DFT results

Calculations on SnCO4 (space group P4/nbm) with MACE-MPA-0 (machine-learned potential) yield a second-order elastic constant C11 of 72.89 GPa, a second-order elastic constant C12 of 111.8 GPa, a second-order elastic constant C13 of 38.17 GPa, a second-order elastic constant C33 of 318.1 GPa and a second-order elastic constant C44 of 85.40 GPa. Calculations on hexagonal gadolinium oxide (+2% biaxial strain parallel to (0001), zero out-of-plane strain) with r2SCAN yield a hole conductivity effective mass (directional harmonic mean) of 1.022 m₀, a highest spin moment of any atom of 6.754 μB, an E(ε) − E(0) of 12.28 meV per atom and an average in-plane normal stress (+ tensile, − compressive) of 7.130 GPa.